When a freestanding [110]-oriented nanowire, 0.47 nm in diameter, of titanium aluminide (P4/mmm, #123) (indices of the four-atom cell, 3 atoms per repeat, as Al2Ti) is calculated with PBEsol on rescaled r²SCAN geometries (remark: the relaxation wasn't fully converged), the DOS at EF is 1.41 states/(eV atom).

We ran RPBE on rescaled r²SCAN geometries on a suspended (110)-oriented film, 2.9 nm in thickness, of molybdenum (Im-3m, #229) (slab of 13 atomic layers, ordered H adlayer (7.1 atoms/nm²) on the top surface) and found that its electronic density of states D(EF) per atom of the conducting material is 0.712 states/(eV atom).

When a free-standing 1.77 nm thick (100) film of CoSi2 (Fm-3m) (13 atomic layers, both faces Si-terminated) is calculated with PBEsol on rescaled r²SCAN geometries, the DOS at EF is 0.412 states/(eV atom).

We ran r²SCAN on PBEsol geometries on randomly distributed substitutional Al on W sites in intermetallic Al₅W (P6₃22, #182) (concentration 38% on the tungsten sublattice, 6.2 per 100 sites overall) and found that its DOS at EF is 0.34 states/(eV atom).

When randomly distributed substitutional C on Si sites in titanium disilicide (Fddd, #70) (concentration 9% on the silicon sublattice, 6.2 per 100 sites overall) is calculated with r²SCAN on PBEsol geometries, the DOS at EF is 0.35 states/(eV atom).

When randomly placed Si atoms on Ir sites in IrSi (Pnma) (12.0 per 100 lattice sites, or 24% of the Ir sites) is calculated with LDA on PBEsol geometries (remark: a cell changed shape, which a film might not allow), the DOS at EF is 0.22 states/(eV atom).

We ran RPBE on rescaled r²SCAN geometries on a suspended (010)-oriented film, 3 nm in thickness, of nickel monosilicide (Pnma, #62) (18 monolayers) and found that its DOS at EF is 0.305 states/(eV atom).

We ran PBEsol on rescaled r²SCAN geometries on a suspended (100)-oriented film, 0.72 nm in thickness, of copper (Fm-3m, #225) (slab of 4 atomic layers, ordered Cl adlayer (7.8 atoms/nm²) on the top surface) and found that its electronic density of states D(EF) per atom of the conducting material is 0.362 states/(eV atom).